Relaxed structures from a DFT study of an N vacancy near the interface of SiO2 on the polar faces of GaN

They can include metastable forms and reference structures, such as a clean host or a free molecule. Learned potentials proposed many of the starting structures, and made any amorphous part.

A periodic cell (Ga158H12N149O146Si66, charge -1), relaxed in HSE06:
531
Lattice="11.0371 11.4701 0 -11.9201 11.4701 0 0.483 -0.349 25.1699" pbc="T T T"
N -9.194 8.856 0.445
N -3.018 7.219 0.508
N -3.581 18.754 0.522
N 2.488 8.781 0.558
N -6.886 11.108 0.615
N -2.098 4.21 0.717
N 3.127 5.648 0.693
N 0.134 6.486 0.731
N -6.075 8.019 0.69
N 4.596 11.225 0.714
N -2.563 15.675 0.676
N -5.669 16.298 0.727
N 2.755 17.227 0.738
N -0.376 17.975 0.727
N -0.693 9.563 0.817
N 0.556 14.943 0.847
N 5.795 16.372 0.756
N -1.234 21.05 0.843
N -1.171 1.213 0.93
N 0.984 3.451 0.875
N -3.74 10.349 0.859
N 7.736 10.444 0.874
N -10.047 11.923 0.867
N 1.473 11.914 0.855
N -1.593 12.661 0.896
N -4.72 13.379 0.9
N 6.759 13.451 0.923
N -7.819 14.163 0.974
N 3.652 14.224 0.999
Ga 4.974 6.242 1.149
Ga -1.202 7.746 1.25
Ga -7.417 9.346 1.223
Ga -3.939 16.945 1.239
Ga -3.473 5.451 1.27
Ga 1.913 7.058 1.307
Ga -4.28 8.548 1.326
Ga 4.359 9.354 1.274
Ga 1.152 10.037 1.297
Ga -10.474 10.085 1.334
Ga 1.397 18.545 1.272
Ga -1.756 19.232 1.255
Ga -0.352 4.754 1.377
Ga 6.929 8.713 1.429
Ga -5.154 11.575 1.391
Ga 6.328 11.648 1.441
Ga -8.211 12.336 1.364
Ga 3.267 12.385 1.422
Ga -2.939 13.91 1.412
Ga -0.823 16.217 1.354
Ga 4.539 17.685 1.377
Ga 0.552 1.702 1.524
Ga -2.5 2.463 1.457
Ga 2.743 3.955 1.453
Ga -1.979 10.878 1.471
Ga 9.447 10.915 1.523
Ga 0.144 13.155 1.481
Ga -6.046 14.639 1.524
Ga 5.422 14.683 1.542
Ga 2.302 15.486 1.454
N 4.986 6.294 3.196
N -1.226 7.783 3.244
N -7.395 9.322 3.224
N -3.863 16.984 3.239
N -1.676 19.258 3.249
N -0.333 4.734 3.335
N -3.425 5.51 3.264
N 1.898 7.046 3.281
N -4.294 8.542 3.28
N 4.1 9.345 3.32
N 1.034 10.073 3.284
N -5.17 11.594 3.349
N -8.247 12.358 3.342
N -0.784 16.2 3.314
N 4.534 17.739 3.32
N 1.443 18.528 3.254
N 0.572 21.546 3.294
N 0.584 1.687 3.442
N -2.527 2.459 3.41
N 2.769 3.978 3.381
N 7.218 8.574 3.389
N -2.053 10.848 3.402
N 9.423 10.869 3.447
N 6.319 11.623 3.397
N 3.232 12.385 3.386
N 0.144 13.152 3.41
N -2.969 13.914 3.371
N -6.056 14.667 3.436
N 2.312 15.465 3.385
N 5.418 14.682 3.458
Ga 3.245 5.785 3.912
Ga 0.125 6.532 3.911
Ga -2.969 7.274 3.934
Ga -6.069 8.059 3.923
Ga 5.421 8.061 3.923
Ga -9.139 8.822 3.934
Ga 2.361 8.826 3.94
Ga -0.72 9.549 3.933
Ga -2.562 15.722 3.945
Ga -5.626 16.502 3.919
Ga -0.337 18.002 3.895
Ga -3.417 18.746 3.943
Ga -1.191 1.189 4.043
Ga 1.001 3.487 4.006
Ga -2.105 4.259 3.972
Ga -5.168 5.016 3.986
Ga -3.834 10.322 3.958
Ga 7.643 10.343 4.018
Ga -6.936 11.082 3.96
Ga 4.549 11.097 3.997
Ga 1.465 11.845 3.971
Ga -10.014 11.851 3.974
Ga -1.631 12.646 4.003
Ga -4.728 13.381 3.997
Ga 6.747 13.398 4.033
Ga -7.836 14.152 4
Ga 3.633 14.172 4.023
Ga 0.544 14.949 3.991
Ga 2.762 17.256 3.951
Ga -1.189 21.017 3.956
N 0.997 3.47 5.938
N -2.109 4.257 5.925
N -5.177 5.016 5.935
N 3.239 5.767 5.876
N 0.125 6.527 5.886
N -2.973 7.285 5.9
N 5.425 8.046 5.914
N -6.055 8.057 5.897
N -9.131 8.833 5.897
N 2.346 8.832 5.914
N -0.731 9.561 5.895
N -3.842 10.327 5.918
N -6.934 11.091 5.926
N -10.027 11.854 5.928
N 1.448 11.856 5.929
N -4.747 13.389 5.936
N 0.548 14.938 5.927
N -2.556 15.718 5.902
N -5.623 16.483 5.891
N 2.782 17.243 5.899
N -0.319 17.997 5.875
N -3.41 18.745 5.916
N -1.175 21.031 5.912
N -1.192 1.176 5.99
N 7.639 10.343 5.971
N 4.548 11.106 5.963
N -1.636 12.637 5.957
N 6.732 13.405 5.969
N -7.843 14.164 5.951
N 3.631 14.179 5.972
Ga 2.756 4.005 6.542
Ga -0.331 4.74 6.533
Ga 1.913 7.038 6.494
Ga -1.207 7.798 6.532
Ga -2.063 10.823 6.531
Ga -2.982 13.926 6.521
Ga 8.498 13.936 6.547
Ga -6.061 14.699 6.53
Ga -0.782 16.207 6.519
Ga 1.457 18.513 6.503
Ga -1.652 19.263 6.539
Ga 0.597 1.681 6.57
Ga -3.427 5.52 6.592
Ga 4.986 6.274 6.565
Ga 7.188 8.55 6.563
Ga -4.291 8.554 6.562
Ga -7.369 9.314 6.571
Ga 4.113 9.313 6.569
Ga 1.014 10.082 6.572
Ga 9.419 10.828 6.559
Ga -5.163 11.603 6.554
Ga 6.314 11.616 6.587
Ga -8.269 12.367 6.551
Ga 3.204 12.372 6.561
Ga 0.148 13.146 6.558
Ga 5.413 14.702 6.564
Ga 2.299 15.475 6.555
Ga -3.877 16.981 6.573
Ga 4.537 17.75 6.571
Ga 0.571 21.554 6.575
N 1.929 7.042 8.429
N 1.483 18.518 8.433
N 0.609 1.671 8.528
N 2.72 4.013 8.489
N -0.339 4.718 8.478
N 4.989 6.269 8.533
N -1.218 7.8 8.489
N -4.284 8.559 8.531
N 7.198 8.558 8.537
N -7.354 9.315 8.55
N -2.047 10.811 8.486
N 9.44 10.814 8.509
N -5.157 11.609 8.514
N 6.323 11.617 8.543
N -8.278 12.372 8.505
N 3.195 12.377 8.516
N 0.16 13.14 8.519
N -3 13.924 8.453
N 8.48 13.93 8.475
N -6.075 14.702 8.486
N 5.399 14.706 8.512
N 2.27 15.486 8.498
N -0.785 16.188 8.467
N -3.894 16.977 8.546
N 4.543 17.745 8.536
N -1.657 19.27 8.496
N -3.449 5.514 8.559
N 4.127 9.317 8.556
N 1.012 10.093 8.553
N 0.574 21.563 8.554
Ga 0.16 6.523 8.994
Ga -1.656 12.644 9.001
Ga 9.828 12.648 9.015
Ga -7.869 14.201 9.046
Ga -0.287 17.99 8.996
Ga -2.107 4.227 9.129
Ga 2.332 8.794 9.131
Ga -6.932 11.134 9.113
Ga 4.543 11.136 9.119
Ga -4.758 13.42 9.112
Ga 6.722 13.426 9.133
Ga 3.603 14.204 9.059
Ga -2.554 15.691 9.115
Ga 1.888 20.266 9.139
Ga 0.979 3.464 9.179
Ga 3.216 5.773 9.169
Ga -2.968 7.288 9.192
Ga -6.018 8.026 9.2
Ga 5.462 8.025 9.194
Ga -0.734 9.546 9.197
Ga -3.806 10.343 9.155
Ga 7.674 10.342 9.161
Ga -10.012 11.866 9.223
Ga 1.46 11.866 9.219
Ga 0.528 14.932 9.175
Ga -5.658 16.454 9.23
Ga 5.82 16.46 9.24
Ga 2.769 17.246 9.174
Ga -3.412 18.751 9.186
Ga -1.171 21.014 9.207
N 0.219 6.524 10.862
N -1.69 12.655 10.88
N 9.792 12.659 10.891
N -7.933 14.23 10.933
N 3.54 14.234 10.944
N -0.223 17.99 10.863
N -2.124 4.211 11.068
N 3.226 5.767 11.094
N 2.37 8.802 11.084
N -3.741 10.371 11.105
N 7.743 10.371 11.109
N -6.946 11.151 11.097
N 4.531 11.154 11.106
N -4.799 13.427 11.064
N 6.682 13.434 11.081
N -2.569 15.676 11.056
N 2.782 17.238 11.1
N 1.929 20.272 11.09
N 0.897 3.433 11.204
N -2.972 7.274 11.173
N -5.997 8.052 11.224
N 5.483 8.052 11.219
N -0.692 9.489 11.239
N 0.45 14.901 11.2
N -5.707 16.426 11.249
N -3.412 18.738 11.168
N -9.991 11.876 11.283
N 1.483 11.877 11.282
N 5.773 16.43 11.254
N -1.129 20.957 11.25
Ga -7.352 9.342 11.457
Ga 4.127 9.341 11.451
Ga -0.376 4.847 11.597
Ga -3.002 13.885 11.646
Ga -0.823 16.313 11.593
Ga 0.436 1.578 11.692
Ga -1.133 7.601 11.655
Ga -1.943 10.909 11.663
Ga 9.539 10.911 11.667
Ga -5.124 11.632 11.684
Ga 6.357 11.633 11.682
Ga -8.175 12.519 11.717
Ga 3.3 12.52 11.72
Ga -0.01 13.047 11.681
Ga 8.48 13.89 11.658
Ga -6.203 14.59 11.708
Ga 5.273 14.594 11.718
Ga -1.576 19.067 11.656
Ga 2.717 4 11.776
Ga -3.461 5.454 11.766
Ga 1.893 7.001 11.772
Ga 2.268 15.47 11.783
Ga -3.903 16.919 11.761
Ga 1.448 18.471 11.776
Ga -4.211 8.625 11.876
Ga 7.27 8.622 11.867
Ga 1.091 10.032 11.912
Ga 0.653 21.505 11.923
Ga 4.91 6.272 11.951
Ga 4.468 17.738 11.957
O -0.853 6.046 13.052
O -1.298 17.508 13.05
O -0.975 11.798 13.17
O 10.529 11.811 13.173
O -7.047 13.524 13.196
O 4.425 13.542 13.203
H 2.734 3.928 13.306
H 1.676 6.931 13.286
H 2.265 15.404 13.314
H 1.224 18.406 13.289
O -5.284 11.318 13.426
O 6.222 11.332 13.426
O -2.978 13.469 13.411
O 8.516 13.474 13.422
O -3.294 5.314 13.557
O -3.736 16.77 13.552
O -4.085 8.958 13.668
O 7.409 8.955 13.656
O -10.007 9.763 13.672
O 1.453 9.75 13.66
O 4.776 6.398 13.779
O 4.343 17.826 13.787
Si -1.875 5.583 14.239
Si -2.103 12.404 14.235
Si 9.394 12.406 14.237
Si -2.319 17.043 14.238
Si -4.416 10.374 14.387
Si 7.087 10.372 14.374
O -2.995 11.137 14.735
O 8.513 11.126 14.721
Si -6.975 13.888 14.801
Si 4.504 13.904 14.805
O -8.309 8.065 14.902
O 3.125 8.061 14.944
Si 2.369 9.489 14.941
O 3.552 10.614 14.916
O -5.876 15.097 14.883
O 5.61 15.107 14.886
O -1.339 4.256 14.963
Si -9.103 9.47 14.956
O -7.955 10.626 15
O -1.779 15.719 14.963
Si 3.916 6.665 15.118
Si 3.484 18.126 15.12
O 2.813 5.47 15.307
O -1.862 6.824 15.279
O -8.424 14.372 15.325
O 3.063 14.391 15.35
O 2.364 16.95 15.333
O -2.31 18.282 15.279
O -1.342 13.151 15.449
O -0.896 1.682 15.459
O 0.973 3.498 15.677
O -5.383 10.248 15.696
O 6.115 10.247 15.676
O -6.513 12.661 15.732
O 4.97 12.66 15.71
O 0.532 14.964 15.697
Si -0.592 3.206 15.929
Si 2.483 4.014 15.921
Si 4.74 11.068 15.927
Si -1.036 14.669 15.933
Si 2.039 15.492 15.949
O -4.115 5.839 16.037
Si -6.748 11.074 15.986
O -4.562 17.294 16.032
Si -5.156 15.77 16.171
Si 6.331 15.783 16.171
O 1.524 9.605 16.301
O 1.079 20.962 16.313
Si -2.962 6.937 16.444
Si -3.415 18.394 16.44
O -6.701 6.765 16.538
O 4.776 6.761 16.532
O -3.284 8.513 16.676
O 8.17 8.499 16.657
O -4.028 14.756 16.708
O 7.46 14.769 16.706
O -0.985 9.885 16.857
O -1.425 21.281 16.857
O -6.305 15.898 17.309
O 5.18 15.904 17.31
O 4.241 10.779 17.431
O -1.132 3.346 17.466
O 2.613 4.109 17.505
Si 0.484 9.584 17.508
Si 9.011 9.622 17.484
Si -2.456 9.65 17.499
O -7.222 10.8 17.506
O -1.585 14.804 17.468
O 2.154 15.59 17.535
Si 0.04 20.998 17.52
O -3.385 10.96 17.694
O 8.124 10.962 17.66
Si 5.259 5.92 17.853
O -2.37 6.451 17.866
Si 4.822 17.393 17.859
O -2.823 17.922 17.867
Si -2.659 3.197 18.045
Si -3.112 14.664 18.048
O 0.5 8.133 18.253
O 0.067 19.584 18.332
O -10.58 10.741 18.524
O 0.905 10.75 18.565
O -4.882 6.415 18.689
O 6.589 6.414 18.688
O -3.365 13.282 18.823
O 8.134 13.278 18.808
Si 2.732 4.855 18.912
O 4.049 5.805 18.911
O 3.617 17.277 18.923
O -2.082 9.213 19.017
O 9.349 9.177 19.007
Si -7.041 11.275 19.042
Si 4.437 11.282 18.953
Si -3.912 11.777 19.005
Si 7.568 11.776 18.963
Si 2.309 16.313 18.952
O -3.123 4.35 19.095
Si -3.348 5.957 19.062
O 5.979 11.736 19.093
O -3.573 15.821 19.093
Si -3.798 17.429 19.068
O 1.44 5.785 19.197
O -5.498 11.717 19.186
O 3.551 12.621 19.182
O -7.926 12.613 19.291
O 1.022 17.24 19.279
Si 0.975 7.293 19.561
Si 0.528 18.738 19.642
O 2.894 3.638 19.942
O 4.031 10.051 19.936
O -7.471 10.032 20.017
Si -10.745 11.309 20.039
O 2.505 15.091 19.97
Si 0.785 11.294 20.096
O 1.616 1.385 20.22
O 2.259 8.054 20.16
Si 9.41 10.092 20.349
O -3.301 11.095 20.345
O 8.133 11.072 20.314
O 1.254 12.83 20.292
Si -8.826 13.549 20.27
Si 2.736 13.523 20.262
O 1.796 19.511 20.275
O -2.881 6.617 20.448
Si -2.027 10.111 20.372
O -0.754 11.086 20.524
O 10.677 11.085 20.456
O -3.334 18.079 20.459
O -0.256 7.149 20.63
O -0.716 18.58 20.69
Si 2.912 9.345 20.893
Si -8.631 9.373 20.957
O 1.719 10.425 21.077
O -9.811 10.473 21.05
Si -1.716 7.366 21.289
Si -2.186 18.827 21.328
O -2.014 8.948 21.474
O -2.458 20.418 21.466
O 3.636 13.547 21.595
O -8.045 13.626 21.677
O 3.425 8.836 22.328
O -6.55 11.525 22.34
O -8.258 8.949 22.485
O 4.869 11.378 22.473
O -1.835 6.773 22.813
Si -7.148 12.928 22.802
Si 4.432 12.883 22.822
O -2.344 18.276 22.863
O -5.782 8.952 23.41
O -0.459 4.651 23.549
O 4.987 4.726 23.491
O 2.256 4.833 23.537
O 1.329 7.59 23.545
O 5.65 13.694 23.52
O -0.898 16.102 23.508
O 0.68 19.106 23.511
O -1.692 2.263 23.631
O 6.921 6.624 23.584
O -2.036 13.69 23.607
O -6.012 13.778 23.572
O -3.581 15.789 23.564
O 4.454 15.913 23.553
O 1.868 16.509 23.594
O -3.129 4.433 23.662
O -4.518 6.56 23.653
O 3.932 6.938 23.729
O 0.728 12.388 23.666
O 1.108 1.18 23.753
Si 2.662 8.479 23.777
O -3.203 8.629 23.834
O 8.204 8.728 23.787
O -1.581 10.62 23.841
Ga -5.888 10.691 23.789
O 9.858 10.699 23.825
O -4.144 11.213 23.834
O 7.253 11.2 23.821
O 3.83 18.366 23.805
Si 1.828 20.168 23.797
Ga 0.797 5.883 23.942
Si -2.964 7.046 23.939
O 2.097 10.064 23.937
O -9.884 10.183 23.892
Ga 0.298 17.37 23.941
Ga 5.538 10.621 23.955
O -8.243 12.443 23.953
O 3.261 12.596 23.963
Si -2.136 15.231 24.018
Ga -5.328 15.476 23.967
Ga 6.151 15.453 23.971
Si -3.488 18.634 23.963
Ga -0.638 0.917 24.13
Si -1.695 3.797 24.066
Si 3.649 5.317 24.087
Si -5.753 7.553 24.091
Ga -1.013 12.316 24.095
Si 3.319 16.847 24.115
O 5.465 8.8 24.214
Si 5.535 7.203 24.276
Si -3.044 10.155 24.262
Si 8.405 10.222 24.286
Si 1.993 11.632 24.256
Si -9.64 11.726 24.282
H 1.486 3.057 25.024
H -0.258 9.313 24.97
H -4.266 12.994 25.047
H 1.079 14.562 24.996
H -0.808 20.835 25
H 7.197 13.041 25.07
H -7.244 13.832 25.131
H 4.171 13.854 25.153
